Calculated properties

According to optB88-vdW//r²SCAN+rVV10, the reaction Mo(CO)6 → Mo(CO)5* + CO* at a full inhibitor layer of butylphosphonic acid (bound by BuPO3H2 → PC4H10O3* + ½ H2; 5.9 per nm²) on clean (110) surface of molybdenum (1.54 nm² surface unit cell) (remark: not checked against measurements; a surface atom is drawn up, over an unknown barrier; from a constrained structure, not a true saddle; its electronic state is in doubt; the inhibitors move aside, over an unknown barrier) has a ΔE‡ (from the adsorbed state) of 7.50 eV.
According to HSE06-D3(BJ)//r²SCAN+rVV10 with a ωB97M-V cluster correction, the etch step (*Si)3Si• + CF4(g) → (*Si)3SiF + CF3(g) (the dangling bond taking F from CF4) on (111)-oriented silicon in which every top surface atom carries one H atom (1.15 nm² supercell) (remark: r2SCAN+rVV10 missed its lab check on barriers; semilocal DFT tends to lower or remove radicals' barriers) has an intrinsic activation barrier (referenced to the adsorbed reactants) of 1.63 eV, a TS energy relative to isolated reactants of 1.52 eV, a transition-state energy relative to the adsorbed products of 1.87 eV and an overall barrier height (greatest energy of any state above any preceding one, desorption steps included) of 1.63 eV.
At the ωB97M-V//r²SCAN+rVV10 level, the reaction C5H15N2OSi* + H* → C5H16N2OSi at a full inhibitor layer of tris(dimethylamino)(methyl)silane (bound by SiMe(NMe2)3 + H* → SiC5H15N2* + C2H7N; 0.7 per nm²) on methylated amorphous SiO2 with 2.8 × 10¹⁴ Si-CH3/cm² and 1.4 × 10¹⁴ OH/cm² (SiOCH model) (1.45 nm² surface unit cell) (remark: r2SCAN+rVV10 missed its lab check on layers' densities and losses; a higher saddle may lie on the way; from a constrained structure, not a true saddle; one patch of a glass that a learned potential made; the saddle may be that of another motion; the slab may have a lower form) shows an activation energy of 6.04 eV.
According to r²SCAN+rVV10, the reaction Si3H8(g) + H* → SiH3* + Si2H6(g) (exchange with a surface group; the molecule's Si atom gives one of its own H atoms to the leaving group, and takes the surface's) at a surface Ge atom next to Ge on H/Si(001)-(2×1) (surface cell area 2.36 nm²) (remark: not checked against measurements) has a transition-state energy relative to the adsorbed state of 1.91 eV, an ETS relative to separated reactants of 1.48 eV, a barrier for the back reaction of the adsorbed products of 2.07 eV and an overall kinetic barrier for reaction and desorption (largest cumulative climb between any state and a later one) of 1.91 eV.
According to r²SCAN+rVV10, the etch step *TaO + *Cl → TaOCl(g) (the Ta is an adatom, and takes Cl from the terrace) on Ta(110) with 3.3 Cl per nm² on its terrace (1.23 nm² cell) (remark: not checked against measurements; a higher saddle may lie on the way) has an activation barrier of 0.41 eV and an ETS − E_products(ads) of 0.09 eV.
According to rev-vdW-DF2//r²SCAN+rVV10, the reaction O-H* + Hf(NMe2)4 → O-Hf(NMe2)3* + HNMe2 (Hf(NMe2)4 = tetrakis(dimethylamido)hafnium) on hydroxylated monoclinic ZrO2(-111) facet bearing 4.5 bridging OH groups per square nanometer (1.33 nm² surface unit cell) (remark: r2SCAN+rVV10 missed its lab check on barriers; includes a rearrangement of the surface) has a ΔE‡ (from the adsorbed state) of 0.47 eV.
According to rev-vdW-DF2//r²SCAN+rVV10, the reaction MoO2Cl2 → MoO2Cl* + Cl* (dissociative adsorption) on wurtzite-structured ZnO(10-10) with no adsorbates (surface cell area 1.34 nm²) (remark: r2SCAN+rVV10 missed its lab check on barriers; a lower path may exist) has a transition-state energy relative to the adsorbed state of 0.23 eV, an ETS relative to separated reactants of -1.77 eV and a ΔE‡_rev of 0.87 eV.
According to RPBE//r²SCAN+rVV10, the reaction SiMe2(nBu)(NMe2) → C8H20NSi* + H* (by C-H scission; SiMe2(nBu)(NMe2) = butyl(dimethylamino)dimethylsilane) on clean (0001) surface of ruthenium (1.01 nm² surface unit cell) (remark: r2SCAN+rVV10 missed its lab check on barriers; crowded by its periodic images) has a ΔE‡ (from the adsorbed state) of 0.59 eV and an ETS relative to the separated reactants of 1.57 eV.
According to optB88-vdW//r²SCAN+rVV10, the reaction C5H9O2* + H* → tBuCOOH at a full inhibitor layer of pivalic acid (bound by tBuCOOH + OH* → C5H9O2* + H2O; 3.6 per nm²) on a-Al2O3 with a surface OH coverage of 7.2 per nm² (1.11 nm² surface unit cell) (remark: r2SCAN+rVV10 missed its lab check on layers' densities and losses; one patch of a glass that a learned potential made; the slab has a lower form) has an activation energy of 0.87 eV, a reaction energy before product desorption of 0.38 eV, a reaction energy to the separated products of 1.70 eV and a product desorption energy of 1.33 eV.
According to HSE06-D3(BJ)//r²SCAN+rVV10, the ligand transfer O* + Hhfac → O-H* + hfac*, which hands hfac to a top Ti atom (originally bonded to 5 O) on bare anatase TiO2(101) (1.55 nm² cell) (remark: not checked against measurements) has a ΔE‡ relative to the adsorbed state of 0.06 eV, a transition state energy with respect to the separated reactants of -0.91 eV, an activation barrier in the reverse direction of 0.16 eV and a maximum energy climb along the reaction path, from any state to a later one of 0.06 eV.
According to ωB97M-V//r²SCAN+rVV10, the reaction H2O(g) → OH* + H* (dissociative adsorption; OH goes to the Al adatom and H to the N rest atom) at an adatom and the nearest rest atom (bare Al and bare N) on clean AlN(000-1)-(2×2) surface with Al adatoms (surface cell area 1.00 nm²) (remark: r2SCAN+rVV10 missed its lab check on barriers) has a transition-state energy relative to the adsorbed state of 0.10 eV, an ETS relative to separated reactants of -1.42 eV, a ΔE‡_rev of 2.43 eV and an overall barrier height, largest energy difference between any state and a later, higher one of 0.10 eV.
According to r²SCAN+rVV10, the etch step (*N)2(*NH)SiF + HF(g) → (*N)2SiF2···*NH2 (HF adding across the Si-N back bond (to *NH); biaxially strained by -2%) on NH2/NH-terminated β-Si3N4(0001) (6.0 NH2/nm², 6.0 NH/nm²) (1.44 nm² supercell) (remark: this method missed its lab check on barriers; a lower path may exist) has an intrinsic activation barrier (referenced to the adsorbed reactants) of 1.18 eV, a TS energy relative to isolated reactants of 0.66 eV and a backward activation energy Ea,b of 0.53 eV.